First-principles data

α-aluminum(III) oxide, F$_\text{O}$-N$_\text{O}$, charge 0, atom: F with 4 Al at 1.87 to 2.26 Å, part of the defect
functional: r2SCAN ΔSCF
remark: such values missed their lab check, which had only other elements
F 1s core-level binding energy shift relative to substitutional F on the O site in charge state +1: -0.67 eV
initial-state term of ΔE$_B$(F 1s) (reference: F on the O site, defect charge +1): -0.70 eV
final-state contribution to the F 1s core-level shift relative to F on the O site in charge state +1: 0.03 eV

H interstitial in amorphous In$_2$O$_3$, sample-averaged
functional: HSE06 (relaxed in HSE06)
remark: a learned potential made the glass; the activation energy is too high, to judge by measurements
E$_m$ (long-range, from the deepest site), q = +1: 1.33 eV

gaseous Hacac, name: acetylacetone (enol)
functional: binary-encounter-Bethe (BEB) theory on Hartree-Fock orbitals with an ωB97M-V threshold
remark: not checked against measurements
⟨σ$_{ion}$ v⟩ for Maxwellian electrons at kT_e = 2 eV: 2.6e-16 m³/s
⟨σ$_{ion}$ v⟩ for Maxwellian electrons at kT_e = 3 eV: 2e-15 m³/s
⟨σ$_{ion}$ v⟩ for Maxwellian electrons at kT_e = 5 eV: 1.4e-14 m³/s
⟨σ$_{ion}$ v⟩ for Maxwellian electrons at kT_e = 10 eV: 8e-14 m³/s

one manganese atom on free-standing graphene with a single carbon vacancy whose 3 rim atoms are replaced by nitrogen
functional: rev-vdW-DF2 on r2SCAN+rVV10 geometries
remark: the same calculation in r2SCAN+rVV10 missed its lab check
binding energy at the most stable site, relative to the free atom (positive = bound): 3.93 eV
E$_{TS}$ − E$_{free}$ atom for penetration through the sheet: -2.15 eV
most favorable site energy, adatom on the perfect sheet as reference: -3.73 eV
energy difference between the penetration transition state and an adatom on the pristine sheet, positive if the transition state is higher: -1.95 eV

rock-salt TiN [Fm-3m], Ta on Ti's site
functional: DFT-PBEsol
remark: not checked against measurements
hydrostatic strain-induced shift in formation energy at ΔV/V = -1.5%: 81 meV
hydrostatic strain-induced shift in formation energy at ΔV/V = +1.5%: -76 meV
E$_f$(ε) − E$_f$(0) for biaxial strain ε = -2% in the (001) plane: 196 meV
E$_f$(ε) − E$_f$(0) for biaxial strain ε = +2% in the (001) plane: -144 meV
strain-induced shift in formation energy, uniaxial stress along [100], ε = -1%: 38 meV
strain-induced shift in formation energy, uniaxial stress along [100], ε = +1%: -32 meV

Zr(NEtMe)4 adsorbed on bare Pt(111), molecular adsorption, coverage 0.60 nm⁻²
functional: vdW-DF2
shortest bond from adsorbate Zr to surface Pt: 2.94 Å

low-density a-InGaZnO$_4$ (ρ = 4.75 g/cm³), In atom (bonded to 6 O; 2.80 Å from the defect) at interstitial H (charge -1; as a hydroxyl; nearest metals In at 2.5 Å, Zn at 2.5 Å, In at 2.8 Å, Ga at 2.9 Å and In at 3.0 Å)
functional: HSE06 on r2SCAN geometries
remark: such values missed their lab check, which had only other elements; a learned potential made the glass; metals trap two of the electrons, and in HSE06 such forms are almost never as stable as charge +1
C_Q(¹¹⁵In): -119 MHz

isolated Cr atom on substrate-free single-layer h-BN with a 21.8° misorientation tilt boundary of pentagons and heptagons having homonuclear N-N bonds
functional: RPBE on r2SCAN+rVV10 geometries
remark: not checked against measurements
through-sheet diffusion barrier from the deepest site: 2.96 eV

cubic perovskite strontium titanium trioxide, point defect Cu$_\text{Sr}$
functional: DD-RSH-CAM
remark: this method missed its lab check on levels
E$_{ZPL}$ (electron capture, initial charge +1): 3.64 eV
relaxation energy E$_{rel}$ (electron capture, initial charge +1): 1.50 eV
mean phonon energy ħω for electron capture at q = +1: 79 meV
lower limit on the Huang–Rhys factor for electron capture by a center of charge +1: 19.0
classical energy barrier to non-radiative electron capture by the defect in charge state +1: 0.76 eV
luminescence band maximum for radiative capture of an electron by the defect with charge +1: 2.14 eV

gas-phase dissociation Mo(iPrCp)2H2⁻ → Mo(iPrCp)2H + H⁻
functional: ωB97M-V//ωB97X-D3(BJ)
remark: not checked against measurements; the ion is at best metastable
D(0 K): 1.60 eV

the I2 stacking fault on (0001) in a random wurtzite Al0.75Sc0.25N alloy, without segregation
functional: DFT (r2SCAN)
out-of-plane expansion at the fault: 0.177 Å

clean GaAs(110), reaction AsH3(g) → AsH2* + H* (dissociative adsorption; AsH2 goes to the Ga atom and H to the As atom) at two bonded surface atoms (bare Ga and bare As), 1.35 nm² cell
functional: RPBE//r2SCAN+rVV10
remark: not checked against measurements
adsorption energy before reaction (negative if bound): -0.04 eV
reaction energy from separated reactants to product: -0.10 eV

CCHCHCHCHCC/Mo(110)
functional: rev-vdW-DF2
shortest C–Mo bond length between adsorbate and surface: 2.02 Å
d$_{max}$(C-C) within the adsorbate: 1.46 Å

gas-phase dissociative ionization e⁻ + Co(CO)2(NO)(NCMe) → Co(CO)2(NCMe)⁺ + NO + 2 e⁻, NCMe: acetonitrile
functional: B2GP-PLYP-D3(BJ)//ωB97X-D3(BJ)
remark: not checked against measurements
thermochemical onset at 0 K: 7.31 eV

bimolecular surface step from Al(N(CH₃)₂)3* + RuCl₄* to Al(N(CH₃)₂)3Cl* + RuCl₃* on RuAl(100) terminated by Al atoms
functional: harmonic transition-state theory on rev-vdW-DF2
remark: this method missed its lab check on barriers; a bond is so stretched that an adsorbate may be little more than its pieces; the barrier may be too low, as DFT didn't follow the whole path; only an estimate, as no saddle converged
common logarithm of the rate constant of the back reaction in s⁻¹ per site, at 300 °C and unit coverages: 7.7

tetragonal (P42/nmc) ZrO2 with Gd on 6.25% of the cation sites and compensating vacancies on 1.56% of the O sites, clamped to the polar phase's (001) plane at +3% biaxial strain, in its own lowest orientation, one quasi-random Zr30Gd2O63 cell
functional: HSE06 on r2SCAN+rVV10 geometries
remark: the same calculation in r2SCAN+rVV10 missed its lab check; the tetragonal cell is distorted, and is tetragonal only on average
ΔE relative to the polar Pca2_1 film: -29.7 meV per formula unit

tetragonal Ti$_2$CN [I4$_1$/amd], H at a vacancy trap on the Ti sublattice, H adjacent to 1 C
functional: DFT (r2SCAN)
remark: not checked against measurements
interstitial H–vacancy binding energy without zero-point correction (positive = attractive): 1.92 eV
vacancy trapping energy of interstitial hydrogen with zero-point correction (positive when trapping is favorable): 1.99 eV

gaseous Nb(NH2)5, name: pentaamidoniobium
functional: B2GP-PLYP-D3(BJ)//ωB97X-D3(BJ)
remark: not checked against measurements; spin-contaminated
vertical IE: 8.56 eV

clean (111) surface of iridium, Cl atom (bonded to Ta) of intact adsorbed TaCl5, areal coverage of 0.98 per square nanometer
functional: r2SCAN ΔSCF on r2SCAN+rVV10 geometries
remark: not checked against measurements
initial-state part of the Cl 2p3/2 shift (relative to Cl bonded to Ta in gaseous TaCl5, 2.27 Å from its heavy neighbour, after adding the adsorbate-free surface's work function): -0.79 eV

amorphous multicomponent oxide with In, Ga and Zn cations in a mole ratio of 1:3:2, O atom (bonded to 1 In and 2 Ga at 1.87 to 2.20 Å), undefected host, quenched structure no. 1
functional: HSE06 on r2SCAN geometries
remark: such values missed their lab check; a learned potential made the glass
electric quadrupole coupling constant C_Q of the O-17 nucleus: 5.07 MHz

elemental silicon (Si) [Fd-3m], periodically ordered alloy containing 1 Ti_Si per 16 Si lattice sites, Si$_{15}$Ti (F-43m), uncharged cell, pure shear stress on (111) along [11-2], other stresses zero
functional: DFT (r2SCAN)
relative volume change at 1.4% shear strain: 0.0 %
relative volume change at 3.5% shear strain: 0.0 %
relative volume change at 7% shear strain: -0.2 %
relative volume change at 10.5% shear strain: -0.4 %
relative volume change at 14% shear strain: -0.7 %
relative volume change at 17.5% shear strain: -1.1 %

θ-copper dialuminide, point defect Cr$_\text{Cu}$
functional: DFT (r2SCAN)
remark: not checked against measurements
defect relaxation volume: 4.9 Å3
local magnetic moment on the solute atom: 2.6 μ_B
defect-induced magnetic moment change ΔM: 2.9 μ_B
strain derivative of the formation energy under tensile biaxial strain in the (001) plane: -61 meV/%
strain derivative of the defect formation energy under uniaxial tension along [100]: -19 meV/%

amorphous SiO$_2$ with an OH density of 4.1 per nm², holding the product of O-H* + WF$_6$ → O-WF$_5$* + HF, H2 adsorbed, 1.45 nm² supercell
functional: rev-vdW-DF2//r2SCAN+rVV10
remark: not checked against measurements; one patch of a glass that a learned potential made; the reference surface relaxed to a lower form; the slab has a lower form
energy change on adsorption of the intact molecule (negative if bound): -0.05 eV

gaseous ZrF2Cl, name: chlorodifluorozirconium
functional: ωB97X-D3(BJ)
mode 1 harmonic frequency (6 modes sorted low to high): 64 1/cm
mode 2 harmonic frequency (6 modes sorted low to high): 114 1/cm
mode 3 harmonic frequency (6 modes sorted low to high): 152 1/cm
mode 4 harmonic frequency (6 modes sorted low to high): 407 1/cm
mode 5 harmonic frequency (6 modes sorted low to high): 653 1/cm
mode 6 harmonic frequency (6 modes sorted low to high): 669 1/cm

wurtzite gallium mononitride [P6$_3$mc], O$_\text{N}$-Vac$_\text{Ga}$, charge 0, spin 1, about Cs symmetry, nucleus: Ga with 4 N at 1.93 to 1.94 Å, 1.93 Å from the atom with the most spin, mean of 2 alike
functional: DD-PBE0 on HSE06 geometries
remark: the ground state is unsure; the isotropic part lacks core polarization
Fermi contact term for ⁶⁹Ga: -46.0 MHz
⁶⁹Ga anisotropic hyperfine parameter b (A∥ = a + 2b): 1.86 MHz

Ta(NH$_2$)Br$_5$* on the N-terminated ε-TaN(10-11) surface
functional: RPBE//rev-vdW-DF2
remark: the same calculation in rev-vdW-DF2 missed its lab check; some starts fell apart, so it may be short-lived
E$_{form}$ using solid Ta and HBr, NH$_3$ and H$_2$ gases as references: -5.72 eV

reaction NH$_2$(g) + e⁻ → NH(g) + H⁻(g)
functional: ωB97M-V//ωB97X-D3(BJ)
remark: not checked against measurements
thermochemical onset at 0 K: 3.19 eV

amorphous multicomponent oxide with In, Ga and Zn cations in a mole ratio of 1:1:2, In atom (neighbours O at 2.04, 2.11, 2.13, 2.16 and 2.21 Å; nearest metal Ga at 2.99 Å; 4.44 Å from the defect) at an O vacancy (charge +1; the missing O was bonded to 2 Ga and 1 Zn; nearest metals Ga at 1.6 Å, Ga at 2.0 Å, Zn at 2.3 Å, Zn at 3.5 Å and Ga at 3.6 Å)
functional: HSE06 on r2SCAN geometries
remark: a learned potential made the glass; this form is never the stable one in HSE06
s-like net spin within the atom's PAW radius: 0.002 electrons
p-orbital spin population in the atom's PAW sphere: 0.001 electrons
d-orbital spin population in the atom's PAW sphere: 0.000 electrons

otherwise hydrogen-covered Si$_{0.25}$Ge$_{0.75}$(001)-(2×1) surface, reaction Ge2H6(g) → GeH3* + GeH3* (dissociative adsorption) at the two atoms of one dimer (bare Si and bare Si), 2.51 nm² surface cell
functional: r2SCAN+rVV10
remark: one random arrangement of the alloy; other bonds change too; the product isn't quite the equation's
ΔZPE of reaction (separated reactants → product): -0.02 eV

gas-phase dissociative electron attachment e⁻ + AlCl2(OiPr) → AlCl2⁻ + OiPr
functional: ωB97M-V//ωB97X-D3(BJ)
remark: not checked against measurements
thermochemical onset at 0 K: 2.51 eV

m-hafnium(IV) oxide, F$_\text{O}$-Vac$_\text{O}$, charge -2, spin 1/2, on the O site with 4 Hf at a mean 2.20 Å and the O site with 3 Hf at a mean 2.08 Å, about C1 symmetry, nucleus: O with 3 Hf at 2.02 to 2.11 Å, 3.63 Å from the atom with the most spin
functional: PBEsol on HSE06 geometries
isotropic part of the ¹⁷O hyperfine tensor: -4.58 MHz
¹⁷O anisotropic hfi parameter (A∥ − a)/2: -1.34 MHz
¹⁷O C$_Q$: 0.74 MHz
net spin within the atom's Voronoi cell: 0.035 electrons

tetragonal V$_3$B$_2$ [P4/mbm]
functional: rev-vdW-DF2
closest B–B separation: 1.784 Å
shortest B-V interatomic distance: 2.266 Å
closest V–V separation: 2.579 Å